Calculated properties

[DFT (r2SCAN)] SnGe2C5 (R3m): density = 5.735 g/cm³, mean distance to the nearest neighbour = 1.756 Å, lattice constant a = 3.198 Å, lattice constant c = 31.79 Å, mean distance from the C site to its 4 nearest neighbours = 1.895 Å
[r2SCAN+D3(BJ)] Ba2AuAs (No. 225): calculated smallest direct gap = 1.062 eV
[r2SCAN+D3(BJ)] HfZrCN (Pmn21): density of states within about 0.2 eV of the Fermi level = 0.210 states/eV per atom
[PET-OMat-S (machine-learned potential)] PtNi4Al5 (No. 123): bulk modulus = 163 GPa
[hybrid DFT (HSE06)] iron mononitride (FeN) (No. 139): calculated band gap = 0.0 eV
[MACE-MPA-0 (machine-learned potential)] Co2AgAl (No. 69): highest zone-centre vibration of the computed cell = 300.4 cm⁻¹
[DFT (r2SCAN)] InSnBi (No. 216): lattice constant a = 7.404 Å, density = 7.241 g/cm³, mean distance to the nearest neighbour = 3.206 Å, mean distance from Bi to its 4 nearest neighbours = 3.206 Å
[DFT (r2SCAN)] ZrNbAl4 (No. 216), +0.5% (001) biaxial strain: density = 4.822 g/cm³, mean distance to the nearest neighbour = 2.753 Å, shortest distance from Nb to its first shell of neighbours = 3.049 Å, longest distance from Nb to its first shell of neighbours = 3.197 Å, strain normal to the (001) plane = -0.222 %